{"formula": "ZrTiGe", "sg": "P4/nmm", "xc": "rMS-RPBEl", "theoretical band gap [eV]": 0.00}
{"formula": "BaSrMgZnN", "sg": "Pmm2", "case": "2 + 2 superlattice", "xc": "HSE", "theoretical band gap [eV]": 0.00}
{"formula": "Li2Se2AsPS2", "sg": "Pm", "case": "3 + 3 superlattice", "xc": "GGA-PBEsol", "theoretical band gap [eV]": 0.00}
{"formula": "CrFeCoRu", "sg": "I-4m2", "case": "1 + 1 superlattice", "xc": "GGA-PBEsol", "remark": "doubtful", "theoretical band gap [eV]": 0.00}